Simulation summary

F at the Σ = 9 (114)[1-10] symmetric tilt grain boundary in bcc Mo, GB solute coverage = 1.19 atoms nm⁻² / DFT (PBEsol) (remark: the same calculation in r2SCAN missed its lab check) / segregation energy at the most favorable segregation site, referenced to the lowest-energy bulk Mo site (negative means segregation is favorable): -2.66 eV